DFT results

Compound, Space group, Functional, Remark, Atomic volume [A^3/atom]
LiNbO3-type magnesium metastannate, -, DFT-r2SCAN, -, 11
CrCoP, Pnma, DFT-r2SCAN, doubtful, 12
BaSrCa4P2Sb2, I4mm, SCAN+rVV10, -, 36
triclinic LaY₂PS₂, No. 1, PET-MAD-S 1.6 (machine-learned potential), -, 23